r²SCAN predicts that Nb diffusion in bulk hcp Ru (remark: this method missed its lab check) has an Em of the Nb–vacancy complex on Ru sites of 2.37 eV.